Pnma Cr3C2(001) on Cmc21 Si2N2O(110)
functional: r2SCAN+rVV10 with HSE06 band edges
remark: this method failed a lab check: a barrier's change between two metals on one substrate
Schottky barrier to the conduction band: 3.43 eV
Schottky barrier to the valence band: 3.23 eV

Fd-3m LaNi2(110) on R3m InSe(0001), fit 2
functional: r2SCAN+rVV10 with HSE06 band edges
remark: this method failed a lab check: a barrier's change between two metals on one substrate
Schottky barrier to the conduction band: 0.362 eV
Schottky barrier to the valence band: 0.762 eV